DFT results

tetragonal TiZrHf2O8 [P-42m] by PET-OMAD-S (machine-learned potential) (remark: doubtful: the cell and its end members may not have kept one structure) => energy of mixing from HfZrO4 and HfTiO4 in the Pban structure -10.15 meV/atom